formula, case, method, remark, result
"Ge(100)-2×1 surface saturated with H–Ge–Ge–OH dimers, all oriented the same way within a row", "Al atom (in C2H6Al; bonded to 2 C, and to 2 O of the surface) of the adsorbed product of the step O-H* + AlMe3 → O-AlMe2* + CH4, θ = 0.78 nm⁻²", HSE06 ΔSCF on r²SCAN+rVV10 geometries, not checked against measurements; the product may have lower forms, core-level Al 2p3/2 binding-energy shift (relative to Al bonded to 3 C in gaseous AlMe3) -2.04 eV
amorphous Al2O3 bearing 7.2 OH groups per square nanometer, "surface Al atom (bonded to 5 O, and to O of the adsorbate; 3.4 Å below the adsorbate-free surface's top heavy atom) beside reacted OH (turned into H2O (with H from the slab, on Al)), θ = 0.90 nm⁻²", PBEsol ΔSCF on r²SCAN+rVV10 geometries, "its lab check passed, but had no case like this; one small patch, and a learned potential made the glass; the surface is metastable, as it has a lower form; other products may be lower", core-level Al 2p3/2 binding-energy shift (relative to the substrate's own line) 0.00 eV
ruthenium (0001) bearing a complete H adlayer in the fcc positions, "Al atom (bonded to C and 2 Cl, and to Ru of the surface) of intact adsorbed AlMeCl2, θ = 0.99 nm⁻²", r²SCAN ΔSCF on r²SCAN+rVV10 geometries, not checked against measurements, "core-level Al 2p3/2 binding-energy shift (relative to Al bonded to C and 2 Cl in gaseous AlMeCl2, after adding the adsorbate-free surface's work function) -3.31 eV; initial-state part of the Al 2p3/2 shift (relative to Al bonded to C and 2 Cl in gaseous AlMeCl2, after adding the adsorbate-free surface's work function) -0.85 eV; final-state (screening) part of the Al 2p3/2 shift (relative to Al bonded to C and 2 Cl in gaseous AlMeCl2, after adding the adsorbate-free surface's work function) -2.46 eV"
"hydroxylated anatase TiO2(001), with 4.7 terminal OH per nm²", "Al atom (bonded to 2 C and Cl, and to O of the surface) of intact adsorbed AlMe2Cl, coverage 0.78 per nm²", r²SCAN ΔSCF on r²SCAN+rVV10 geometries, "not checked against measurements; the real surface's full reconstruction is left out; at best metastable, as a reacted form is lower", core-level Al 2p3/2 binding-energy shift (relative to Al bonded to 2 C and Cl in gaseous AlMe2Cl) -2.12 eV; initial-state part of the Al 2p3/2 shift (relative to Al bonded to 2 C and Cl in gaseous AlMe2Cl) -0.83 eV; final-state (screening) part of the Al 2p3/2 shift (relative to Al bonded to 2 C and Cl in gaseous AlMe2Cl) -1.29 eV